detailed balance with unit sticking on optB88-vdW//rev-vdW-DF2 gives SiH3OH adsorbed on the Mo (110) facet (remark: the same calculation in rev-vdW-DF2 missed its lab check on binding energies; some starts fell apart, so it may be short-lived) a log10(k_des/s⁻¹) at 200 °C of -8.4, a log10(k_des/s⁻¹) at 300 °C of -4.0 and a log10(k_des/s⁻¹) at 400 °C of -0.9.